First-principles data

Compound  Case  Method  Remark  Segregation energy E_seg (zero: solute substituting in bulk RuAl, negative: bound) [eV]
P substituting for Ru at the coincidence interface of RuAl(110) with N-terminated TiN(111)  substituting on the most open Ru site, one solute atom per 1.64 nm², matched at 13:21 surface cells, rotated by 11.3°, TiN strained by 1.7% and -1.2%  DFT (r2SCAN)  not checked against measurements; an idealized interface, with no sites tried inside the TiN  -0.11
substitutional Cu on Ru sites at the RuAl(110)/O-terminated α-quartz SiO2(0001) coincidence interface  substituting on the most compressed Ru site, one solute atom per 1.26 nm², matched at 10:6 surface cells, rotated by 0°, SiO2 strained by 1.1% and -1%  DFT (r2SCAN)  not checked against measurements; an idealized interface, with no sites tried inside the SiO2; the partner has distorted; may not be fully relaxed; the host has moments that may be an artifact; the interface was relaxed in a higher electronic state  0.04